DFT results

Task: estimate the r2SCAN meta-GGA result for Y$_{2}$Pt$_{5}$Cu$_{2}$Zn (P4/mbm, no. 127).
Answer: states at Fermi level with spin-orbit coupling 0.35 per eV per atom and cohesive energy with spin-orbit coupling 5.12 eV/atom

Q: What does r²SCAN with spin–orbit coupling give for Bi$_{3}$PSe$_{3}$ (P2$_{1}$/m, no. 11)?
A: The valence spin splitting is 0.00 meV, the valence spin splitting coefficient α is 0.00 eV Å, the conduction spin splitting is 0.00 meV and the conduction spin splitting coefficient α is 0.00 eV Å.

Task: estimate the r2SCAN meta-GGA result for LaPdSi3 (I4mm).
Answer: unscreened plasma energy of free electrons 4.76 eV, least unscreened plasma energy over polarisations 2.70 eV, lowest plasmon 15.57 eV, sunlight absorbed by an opaque piece 42 %, daylight through a 10 nm film 19 % and width of hyperbolic range 0.00 eV

Task: estimate the r2SCAN meta-GGA result for Ti$_{3}$MoCo$_{2}$ (P4/mmm, no. 123).
Answer: field gradient Vzz (Mo) 5.77 ×10²¹ V/m², field gradient's asymmetry (Mo) 0.00, quadrupole coupling size (Mo) 3.07 MHz, highest NQR line (Mo) 0.921 MHz, field gradient Vzz (Co) -2.68 ×10²¹ V/m² and field gradient's asymmetry (Co) 0.00

Q: What does r²SCAN+U give for Na5Cr(PO4)2F2 (P-3)?
A: The electrons per atom (filled shells, F 2p) is 5.7 and the band centre from the valence band top (filled shells, F 2p) is -4.12 eV.

Task: estimate the r2SCAN meta-GGA result for HfTiCuZn (F$\bar{4}$3m, no. 216).
Answer: reflectance (450 nm) 43 %, reflectance (550 nm) 41 %, reflectance (633 nm) 49 % and reflectance (650 nm) 51 %

Q: What does r2SCAN meta-GGA give for Mg$_{4}$In$_{5}$Bi (Pmmm, no. 47)?
A: The width of hyperbolic range is 0.00 eV and the mean interband ε2 from 800 to 2500 nm is 76.

Task: estimate the r2SCAN meta-GGA result for Sm$_{2}$Al$_{3}$Ge$_{4}$ (Cmce, no. 64).
Answer: mean interband ε2 from 800 to 2500 nm 42

Task: estimate the r²SCAN+rVV10 result for CsKS (Pnma, no. 62).
Answer: energy above hull 0.0 meV/atom, cohesive energy 2.90 eV/atom and density 3.32 g/cm³

Task: estimate the r2SCAN meta-GGA result for Mg$_{4}$MnN$_{4}$ (P$\bar{1}$, no. 2).
Answer: net magnetic moment 0.00 μB/atom

Task: estimate the HSE06 hybrid DFT result for Rb3InBr6 (P21/c).
Answer: calculated band gap 4.09 eV

Q: What does r2SCAN meta-GGA give for CaMg$_{2}$Au$_{2}$In$_{2}$ (R$\bar{3}$m, no. 166)?
A: The plasma frequency is 5.54 eV, the rms Fermi velocity is 8.74 ×10⁵ m/s, the resistivity times mean free path is 14.6 ×10⁻¹⁶ Ω m², the lowest plasma frequency is 5.10 eV, the highest plasma frequency is 5.74 eV and the resistivity times mean free path along best axis is 13.9 ×10⁻¹⁶ Ω m².

Task: estimate the r²SCAN+rVV10 result for KCdBr$_{2}$Cl (P2$_{1}$/m, no. 11).
Answer: hole mass (along b) 3.3 m_e, hole mass (at 5° from [10−1]) 4.7 m_e and hole mass (at 3° from [101]) 14 m_e

Task: estimate the r²SCAN+rVV10 result for La$_{6}$As$_{2}$TeSe$_{3}$ (C2/m, no. 12).
Answer: mean Bader basin volume (La) 23.6 Å³, mean Bader basin volume (As) 35.3 Å³, mean Bader basin volume (Te) 40.0 Å³ and mean Bader basin volume (Se) 33.9 Å³

Task: estimate the r2SCAN meta-GGA result for CsCl-type MgRh (Pm-3m).
Answer: plasma frequency 7.19 eV, rms Fermi velocity 8.05 ×10⁵ m/s and resistivity times mean free path 7.74 ×10⁻¹⁶ Ω m²

Q: What does r²SCAN+rVV10 shifted to the HSE06 gap give for Cs3TbEr2Se6 (C2/m)?
A: The refractive index at 589 nm (perpendicular to the ab plane) is 2.36, the refractive index at 589 nm (along b) is 2.45 and the refractive index at 589 nm (along a) is 2.45.